Sc₃P₂S (Immm, orthorhombic) | DFT (r2SCAN) | average Bader charge of Sc 1.70 e | average Bader charge of P -1.81 e | average Bader charge of S -1.48 e
ScHfZn4 (Pmmm) | DFT (r2SCAN) | average Bader charge of Sc 1.51 e | average Bader charge of Hf 1.33 e | average Bader charge of Zn -0.71 e